Computed values

formula	space group	functional	remark	ΔEf [eV/atom]	measured
pyrite-type CoTe2	-	GGA-PBEsol	doubtful	-0.18	CoTe2 (Pnnm): formation enthalpy -19.5 kcal/mol (measured at 603-723 K, corrected to 298 K with estimated heat capacity change, emf cell)
MnNi3B2C2	P-6m2	GGA-PBEsol	doubtful: it includes the strain energy of another functional's geometry	0.24	-
monoclinic In2PbO4	Cc	PW91	doubtful: it includes the strain energy of another functional's geometry	-1.32	-
tetragonal CuMgPCl	I-4m2	PET-MAD-S 1.6 (machine-learned potential)	-	-0.59	-